Simulation summary

ωB97M-V//ωB97X-D3(BJ) predicts that the gas-phase dissociation AlCl(OMe)⁺ → AlCl⁺ + OCH3 (remark: not checked against measurements) has a dissociation energy at 0 K of 4.65 eV.